Calculated properties

TiPtSe4 (P2/m) was studied in PBE+D3(BJ), where its heat of formation equals -0.66 eV atom⁻¹.

Within LDA+U, Y2HfTiO7 (Cm) (-1% biaxial strain in the (010) plane) is found to have a reciprocal of the direction-averaged inverse hole effective mass of 1.481 m0.